| crystal | system | method | remark | result |
|---|---|---|---|---|
| the reaction Ti(cyclo[CCHCHCHCH])(Cp)* → Ti(Cp)* + cyclo[CCHCHCHCH]* on Si/Ti-terminated Ti5Si3(0001) | - | rev-vdW-DF2 | this method puts whole depositions too far uphill; the program warned about an electronic state; an adsorbate's ring lies on the surface, and has nearly left its metal | reaction energy (each species adsorbed separately) 0.05 eV |
| HCOOH* dissociation to HCO* + OH* on Rh(111) with 1.9 acac/nm² preadsorbed | 1.57 nm² cell, acac: acetylacetonate | optB88-vdW//rev-vdW-DF2 | not checked against measurements | reaction energy (each species adsorbed separately) -0.05 eV |
| the reaction CH3CO* → CH3C* + O* on Ir(100) | - | rev-vdW-DF2 | not checked against measurements | reaction energy (each species adsorbed separately) -0.10 eV |
| the reaction SiClCH3* → SiCH3* + Cl* on Si-terminated HfSi(210) (axes b < c < a) | - | rev-vdW-DF2 | not checked against measurements | reaction energy (each species adsorbed separately) 0.12 eV |
| splitting of surface-bound CH3CH2I into surface-bound CH3CHI and one H adatom on Mo(110) with C6H5C2H5 preadsorbed at an areal density of 1.7 nm⁻² | 1.75 nm² cell, PhEt: ethylbenzene | optB88-vdW//rev-vdW-DF2 | not checked against measurements; an adsorbed state may be short-lived; the search may have missed a lower arrangement of the layer | reaction energy (each species adsorbed separately) 1.80 eV |
| AlCl3F* → AlCl3* + F* over the clean Al-terminated D023-ZrAl3(110) surface | - | rev-vdW-DF2 | this method puts whole depositions too far uphill | reaction energy (each species adsorbed separately) -0.18 eV |
| CH3(ads) → CH2(ads) + H(ads) on Al/Cu-terminated θ-CuAl2(101) | - | optB88-vdW//rev-vdW-DF2 | not checked against measurements | reaction energy (each species adsorbed separately) 0.60 eV |
| diamond(111), with one H on each top C atom | etch step (*C)3CH + NF2(g) → (*C)3C• + NHF2(g) (NF2• taking H), 0.88 nm² cell | RPBE//r2SCAN+rVV10 | not checked against measurements | reaction energy (from the separated reactants to the separated products) 1.04 eV; reaction energy (from the separated reactants to the adsorbed products, before desorption) 0.99 eV; desorption energy of the gaseous product 0.05 eV |
| Si(110):F with one F per top Si | etch step Br(g) → Br (on the site's own Si), with the surface's Si-Si parted (the first reaction of Br• near the Si-Si chain bond of (*Si)(*SiF)SiF2; once the site has reacted with 1 F2), 1.25 nm² cell | rev-vdW-DF2//r2SCAN+rVV10 | not checked against measurements; without the halogen atom's spin-orbit coupling | reaction energy (from the separated reactants to the product) -1.64 eV |
| breakup of surface-bound HCOOH into adsorbed HCO and OH fragments on the (0001) face of ruthenium already carrying 5.9 CH3 per square nanometer | 1.02 nm² cell | r2SCAN+rVV10//rev-vdW-DF2 | not checked against measurements; an adsorbed state may be short-lived | reaction energy (each species adsorbed separately) -0.43 eV |
| RhCl2(ad) → RhCl(ad) + Cl(ad) on Al/Rh-terminated RhAl(110) precovered with AlCl at 5.9 × 10¹⁴ cm⁻² | 1.01 nm² cell | optB88-vdW//rev-vdW-DF2 | this method puts whole depositions too far uphill; the layer rearranges into a higher form than its reference, and a lower one may exist; an adsorbed state may be short-lived | reaction energy (each species adsorbed separately) -2.65 eV |
| α-cristobalite SiO2(101) with a single-silanol surface concentration of 4.9 × 10¹⁴ cm⁻² | reaction O-AlMe2* + Me2NNH2 → O-AlMe(NHNMe2)* + CH4 (co-reactant's ligand exchange; following O-H* + AlMe3 → O-AlMe2* + CH4; the grafted Al is bonded to one O and one OH of the surface), 1.63 nm² cell | HSE06-D3(BJ)//r2SCAN+rVV10 with a ωB97M-V cluster correction | not checked against measurements | reaction energy (from the separated reactants to the adsorbed products, before desorption) -0.89 eV |
| the reaction Ru(OH)* + H* → Ru* + H2O* on Al/Ru-terminated RuAl(110) | - | optB88-vdW//rev-vdW-DF2 | this method puts whole depositions too far uphill | reaction energy (each species adsorbed separately) 0.94 eV |
| otherwise clean Ge(001)-2×1 | reaction AsHC(CH3)3* → AsH* + H* + CH2C(CH3)2(g) (β-hydride elimination; the group's β H atom goes to a surface Ge atom that is two bonds from its site) at the two atoms of one dimer (Ge-AsHC(CH3)3 and Ge-H), 2.56 nm² cell | rev-vdW-DF2//r2SCAN+rVV10 | not checked against measurements | reaction energy (to the separated products) 1.18 eV; reaction energy (to the adsorbed products, before desorption) 0.81 eV; desorption energy of the gaseous product 0.37 eV |
| Si0.5Ge0.5(100)-2×1 capped with one Cl per dimer atom | etch step (*Si)GeCl3 + *Si-Cl → *Si-*Si + GeCl4(g), where the two that stay were already bonded before the step (GeCl4 leaving, with a neighbour's Cl; once the site has reacted with 2 Cl2), at a site where one Ge atom starts bonded to Cl at 2.17, Cl at 2.17, Cl at 2.17, Si at 2.52 Å, 1.22 nm² cell | rev-vdW-DF2//r2SCAN+rVV10 | not checked against measurements; includes the strain of a crowded layer; one random arrangement of the alloy; the atom is taken from another neighbour than the equation's | reaction energy (to the separated products, at the best site found) 0.03 eV |
| the reaction Ti(CH3CH(CH3)O)4* → Ti(CH3CH(CH2)O)(CH3CH(CH3)O)3* + H* on Si/Ti-terminated C54-TiSi2(131) (axes a < b < c) | - | RPBE//rev-vdW-DF2 | this method puts whole depositions too far uphill | reaction energy (each species adsorbed separately) 0.59 eV |